{"formula": "amorphous InGaZnO_x (In/Ga/Zn molar ratio 10/1/1)", "case": "In atom (bonded to 6 O; 3.24 Å from the defect) at interstitial H (charge -1; as H on metal; nearest metals In at 1.9 Å, In at 2.0 Å, Ga at 2.8 Å, Ga at 3.0 Å and In at 3.1 Å)", "xc": "r2SCAN", "remark": "not checked against measurements; a learned potential made the glass; usually not the lowest form at this charge; without the cell's charged background, about 0.2 eV higher per unit of positive charge; with the core hole its sign may differ", "initial-state contribution to the In 1s binding energy shift from the average over In atoms in the defect-free film [eV]": -0.11, "initial-state In 1s core-level shift (CLS) from the same atom's binding energy in the pristine structure [eV]": -0.10}
{"formula": "amorphous InGaZnO4", "case": "In atom (bonded to 6 O; to 5 O without the defect; 2.51 Å from the defect) at interstitial H (charge -1; as a hydroxyl; nearest metals Ga at 2.4 Å, In at 2.5 Å, In at 2.7 Å, In at 2.9 Å and In at 3.1 Å)", "xc": "r2SCAN", "remark": "not checked against measurements; a learned potential made the glass; metals trap two of the electrons, and in HSE06 such forms are almost never as stable as charge +1; includes a lasting rearrangement of the glass; without the cell's charged background, about 0.2 eV higher per unit of positive charge; with the core hole its sign may differ", "initial-state contribution to the In 1s binding energy shift from the average over In atoms in the defect-free film [eV]": 0.22, "initial-state In 1s core-level shift (CLS) from the same atom's binding energy in the pristine structure [eV]": -0.04}
{"formula": "amorphous InGaZnO_x (In/Ga/Zn molar ratio 2/1/1)", "case": "In atom (bonded to 6 O; 3.14 Å from the defect) at interstitial H (charge -1; as a hydroxyl; nearest metals Ga at 2.4 Å, In at 2.7 Å, In at 2.9 Å, Zn at 2.9 Å and In at 3.1 Å)", "xc": "r2SCAN", "remark": "not checked against measurements; a learned potential made the glass; the structure isn't a minimum in HSE06; it may ionize in a larger cell; metals trap two of the electrons, and in HSE06 such forms are almost never as stable as charge +1; includes a lasting rearrangement of the glass; without the cell's charged background, about 0.2 eV higher per unit of positive charge; with the core hole its sign may differ", "initial-state contribution to the In 1s binding energy shift from the average over In atoms in the defect-free film [eV]": -0.10, "initial-state In 1s core-level shift (CLS) from the same atom's binding energy in the pristine structure [eV]": -0.30}
{"formula": "amorphous InGaZnO_x (In/Ga/Zn molar ratio 5/1/6)", "case": "In atom (bonded to 5 O; 3.69 Å from the defect) at an O vacancy (charge +2; the missing O was bonded to 1 In, 1 Ga and 2 Zn; nearest metals Zn at 2.0 Å, Ga at 2.1 Å, In at 2.3 Å, Zn at 2.8 Å and Zn at 3.0 Å)", "xc": "r2SCAN", "remark": "not checked against measurements; a learned potential made the glass; without the cell's charged background, about 0.2 eV higher per unit of positive charge; with the core hole its sign may differ", "initial-state contribution to the In 1s binding energy shift from the average over In atoms in the defect-free film [eV]": 0.39, "initial-state In 1s core-level shift (CLS) from the same atom's binding energy in the pristine structure [eV]": 0.41}